1. HfO2 in Pca21, C on O's site next to Ti on Hf's site, charge -1, spin 1/2, on the O site with 3 Hf at a mean 2.10 Å, about C1 symmetry, nucleus: C with 1 Ti at 1.89 Å and 2 Hf at 2.24 to 2.25 Å, part of the defect and with the most spin: r2SCAN on HSE06 geometries (remark: this charge is never the stable one; the electron may be partly the host's own) net spin on the atom (in its Voronoi cell) 0.668 electrons
2. monoclinic zirconia, defect pair of an aluminum substitutional on zirconium and a germanium substitutional on zirconium, charge 0, spin 1/2, about C1 symmetry, nucleus: Ge with 4 O at 1.80 to 1.83 Å, part of the defect, 2.7 Å from the atom with the most spin: PBEsol on HSE06 geometries (remark: a lower, rearranged state exists) quadrupole coupling eQVzz/h of ⁷³Ge -42.7 MHz, net spin on the atom (in its Voronoi cell) -0.004 electrons
3. cubic purple plague (AuAl$_2$) in Fm-3m, free-standing 0.85 nm thick (110) film, 4 atomic layers thick, [1-10] transport direction, T = 300 K: PBEsol + non-self-consistent spin-orbit coupling on rescaled r2SCAN geometries (remark: not checked against measurements) ballistic conductance per width (Fermi level shifted by -0.2 eV) 7.55 G₀/nm, ballistic conductance per width (Fermi level shifted by -0.1 eV) 6.92 G₀/nm, ballistic conductance per width (Fermi level shifted by +0.1 eV) 7.42 G₀/nm, ballistic conductance per width (Fermi level shifted by +0.2 eV) 7.58 G₀/nm
4. hexagonal zirconium diboride (ZrB$_2$) in P6/mmm, AlB$_2$-type, uniaxial tension along [0001], other stress components relaxed: r²SCAN volume change (at 15% tensile strain) 10.1 %, volume change (at 17.5% tensile strain) 11.9 %, volume change (at 20% tensile strain) 13.7 %, volume change (at 22.5% tensile strain) 15.7 %, volume change (at 25% tensile strain) 17.7 %, volume change (at 27.5% tensile strain) 19.5 %
5. amorphous In-Ga-Zn oxide (In:Ga:Zn = 2:1:1), O atom (neighbours Ga at 1.83 Å (which has 4 O), Zn at 2.04 Å (4 O), In at 2.13 Å (5 O), Zn at 2.32 Å (4 O); 2.01 Å from the defect) at an O vacancy (charge +2; the missing O was bonded to 1 In, 1 Ga and 2 Zn; nearest metals Zn at 1.9 Å, In at 2.4 Å, Zn at 2.8 Å, Ga at 2.8 Å and Ga at 3.6 Å): LAK with a full core hole on r2SCAN geometries (remark: such values missed their lab check; a learned potential made the glass; includes a lasting rearrangement of the glass) shift of the onset of the O K-edge absorption (relative to the same atom without the defect) 0.62 eV, shift of the centroid of the O K-edge absorption (relative to the same atom without the defect) -0.41 eV
6. clean (110)-oriented GaAs surface, reaction Zn(C2H5)2(g) → ZnC2H5* + C2H5* (dissociative adsorption; ZnC2H5 goes to the As atom and C2H5 to the Ga atom) at two bonded surface atoms (bare Ga and bare As), 1.35 nm² simulation cell: HSE06-D3(BJ)//r2SCAN+rVV10 (remark: not checked against measurements) adsorption energy before reaction (negative if bound) -1.14 eV, reaction energy (from the separated reactants to the product) -1.81 eV
7. amorphous In-Zn oxide (In:Zn = 2:1), O atom (bonded to 3 In and 1 Zn; to 4 In without the defect; 3.03 Å from the defect) at an O vacancy (charge +2; the missing O was bonded to 4 In; nearest metals In at 2.4 Å, In at 2.4 Å, In at 2.7 Å, In at 2.9 Å and Zn at 3.6 Å): LAK on r2SCAN geometries (remark: such values missed their lab check; a learned potential made the glass) quadrupole coupling C_Q of ¹⁷O -2.44 MHz
8. Hf$_{0.5}$Zr$_{0.5}$O$_2$ (monoclinic, P21/c), film constrained in plane to the (011) net of the polar phase, biaxially strained by -1%, own lowest-energy orientation, alloy modeled by one Hf$_{16}$Zr$_{16}$O$_{64}$ SQS: HSE06 on r2SCAN+rVV10 geometries (remark: not checked against measurements) energy relative to the polar Pca21 film -18.9 meV per formula unit